Simulation summary

HSSc [P-6m2, No. 187] by r2SCAN+rVV10 => formation energy per atom -1.61 eV atom⁻¹
Gd2Hf3O9 [P1, No. 1] by PBE => formation energy per atom -3.43 eV atom⁻¹